Simulation summary

compound, case, functional, zero-point energy [eV], lowest harmonic wavenumber [cm-1], highest harmonic wavenumber [cm-1]
gaseous SnCl2(AsH3), name: (arsine)dichlorotin, ωB97X-D3(BJ), 0.729, 34, 2370